Computed values

Pd2B [C2/m]
functional: hybrid DFT (HSE06)
calculated band-gap energy: 0.0 eV